{"compound": "F₆VZr", "space_group": "Fm-3m", "method": "GGA-PBEsol", "width W of the frontier d bands [eV]": 0.47, "strongest hopping in the frontier d bands [eV]": 0.059, "spread of the frontier d orbitals' levels [eV]": 0.00}
{"compound": "F₅LaOV₂", "space_group": "Fdd2", "method": "r²SCAN", "energy of formation [eV/atom]": -3.35}
{"compound": "Sr2Bi2O2Te3", "space_group": "C2/m", "method": "GGA-PBE", "density [g/cm³]": 6.37, "energy above competing phases [meV/atom]": -29, "cohesive energy [eV/atom]": 3.79}
{"compound": "ClEuH₂O₂", "space_group": "P2₁/m", "method": "GGA-PBEsol", "energy to lift an f electron into the empty bands, in the Hubbard-I limit [eV]": 8.9}
{"compound": "Hg₂S", "space_group": "Cmcm", "method": "r2SCAN+rVV10", "volume [Å³/atom]": 25.0}
{"compound": "B₂HLiO₅Zn", "space_group": "P1", "method": "r²SCAN", "density [g/cm³]": 2.96, "energy above competing phases [meV/atom]": 24, "cohesive energy [eV/atom]": 5.35}
{"compound": "Cu₂Gd₂Mg", "space_group": "P4/mbm", "method": "GGA-PBE", "largest atomic moment [μB]": 7.02, "magnetisation [T]": 0.00, "size of the spin polarisation at Fermi level [%]": 0.0, "lead of parallel spins over the best other order [meV per magnetic atom]": -17}
{"compound": "AsCdPt₅", "space_group": "P4/mmm", "method": "r²SCAN", "bulk modulus [GPa]": 205}